Simulation summary

r²SCAN ΔSCF on r²SCAN+rVV10 geometries run on adsorbate-free Cu(111), surface Cu atom (bonded to 9 Cu, and to N of the adsorbate; 0.1 Å above the adsorbate-free surface's top heavy atom; one of 2 alike) beside intact adsorbed NF2, adsorbed at an areal density of 1.14/nm² (remark: its lab check passed, but had no case like this) finished: BE(Cu 2p3/2) relative to the Fermi edge with single-line experimental calibration = 932.67 eV, Cu 2p3/2 BE shift from the substrate signal = -0.13 eV, Cu 2p3/2 initial-state shift vs. the substrate line = 0.03 eV, final-state component of the Cu 2p3/2 CLS (referenced to the substrate line) = -0.16 eV